* α-sodium cobalt oxide: r2SCAN calculated density 5.10 g/cm³, energy relative to competing phases -52 meV/atom, E$_{coh}$ per atom 4.46 eV atom⁻¹
* In$_{2}$PAs on −1.35%-strained Al$_{3}$GaSb$_{4}$ (cation first): HSE06 with PBE spin-orbit shift and PBE potential alignment (remark: positive if it keeps its carrier in the second material) valence-band lineup 0.459 eV, conduction band edge offset -0.657 eV